Crystal & Space group & Method & Result \\
\hline
CuRuO3F & P-1, #2 & r2SCAN+U & shortest Ru–O bond length 1.78 Å; shortest Cu–O bond length 1.88 Å; shortest Cu–F bond length 1.99 Å \\
Ti2Mn2RhIrGa2 & P-4m2, #115 & DFT (r2SCAN) & shortest Mn–Ga bond length 2.65 Å; shortest Rh–Ga bond length 2.65 Å; shortest Ti–Ir bond length 2.65 Å; shortest Ti–Mn bond length 2.65 Å \\
In2Sb3 & R-3m, #166 & r2SCAN+rVV10 & minimum Sb–Sb interatomic distance 2.98 Å; shortest In–Sb bond length 2.99 Å \\
Ti3Mn & P4/mmm, #123 & DFT (r2SCAN) & shortest Ti–Mn bond length 2.55 Å; minimum Ti–Ti interatomic distance 2.83 Å \\
Na4Dy3TmSe8 & R-3m, #166 & r2SCAN+rVV10 & shortest Tm–Se bond length 2.83 Å; shortest Dy–Se bond length 2.85 Å; shortest Na–Se bond length 2.99 Å \\
La3Ni2Si4 & C2/m, #12 & DFT (r2SCAN) & shortest Ni–Si bond length 2.28 Å; shortest La–Si bond length 3.15 Å; shortest La–Ni bond length 3.18 Å \\
PdAu3In & Cmcm & DFT (r2SCAN) & minimum Au–Au interatomic distance 2.85 Å; shortest Pd–In bond length 2.85 Å \\
Na2PbSnF6 & R3, #146 & DFT (r2SCAN) & shortest Sn–F bond length 2.14 Å; shortest Na–F bond length 2.22 Å; shortest Pb–F bond length 2.29 Å \\
Ti2TaPb & P4/mmm, #123 & DFT (r2SCAN) & shortest Ti–Ta bond length 2.83 Å; shortest Ti–Pb bond length 2.97 Å \\
Pr2OCl3 & C2/m & r2SCAN+rVV10 & shortest Pr–O bond length 2.34 Å; shortest Pr–Cl bond length 2.82 Å \\
Ga4GeS7 & Pc, #7 & DFT (r2SCAN) & shortest Ga–S bond length 2.21 Å; shortest Ge–S bond length 2.45 Å \\
Hf2TaFe3 & P4/mmm, #123 & DFT (r2SCAN) & shortest Ta–Fe bond length 2.64 Å; shortest Hf–Fe bond length 2.70 Å \\
Hf5TaFe6 & Cmmm, #65 & DFT (r2SCAN) & shortest Ta–Fe bond length 2.65 Å; shortest Hf–Fe bond length 2.67 Å \\
MgInCrO4 & P4122 & r2SCAN+U & shortest Cr–O bond length 1.99 Å; shortest In–O bond length 2.05 Å; shortest Mg–O bond length 2.07 Å \\
Sc6Pt5Ag & Immm, #71 & DFT (r2SCAN) & shortest Sc–Pt bond length 2.79 Å; shortest Sc–Ag bond length 2.89 Å \\
CsBr3 & Pnma, #62 & r2SCAN+rVV10 & minimum Br–Br interatomic distance 2.50 Å; shortest Cs–Br bond length 3.51 Å \\
La2ZnCrO6 & P-1, #2 & r2SCAN+U & shortest Cr–O bond length 1.89 Å; shortest Zn–O bond length 2.06 Å; shortest La–O bond length 2.40 Å \\
Ag3InTiSe4 & P-43m & r2SCAN+rVV10 & shortest Ti–Se bond length 2.44 Å; shortest Ag–Se bond length 2.64 Å; shortest In–Se bond length 3.01 Å \\
C8H8Cl2N2 & P21/c, #14 & r2SCAN+rVV10 & shortest H–N bond length 1.04 Å; shortest C–H bond length 1.08 Å; shortest C–N bond length 1.33 Å; shortest C–Cl bond length 1.81 Å; shortest H–Cl bond length 2.00 Å \\
KCuZrTe2Se & Cmcm, #63 & r2SCAN+rVV10 & shortest Cu–Se bond length 2.45 Å; shortest Cu–Te bond length 2.57 Å; shortest Zr–Se bond length 2.76 Å; shortest K–Se bond length 3.33 Å \\
CdZnAsCl & R3m, #160 & r2SCAN+rVV10 & shortest Zn–As bond length 2.39 Å; shortest Cd–As bond length 2.52 Å; shortest Cd–Cl bond length 2.70 Å \\
TlNi2S2 & I4/mmm & DFT (r2SCAN) & shortest Ni–S bond length 2.27 Å; shortest Tl–S bond length 3.32 Å \\
K2LiInP2 & Ibam & r2SCAN+rVV10 & shortest In–P bond length 2.62 Å; shortest Li–P bond length 2.69 Å; shortest K–P bond length 3.30 Å \\
Rb2AcNp2O7 & P21, #4 & r2SCAN+U & shortest Np–O bond length 1.95 Å; shortest Ac–O bond length 2.58 Å; shortest Rb–O bond length 2.78 Å \\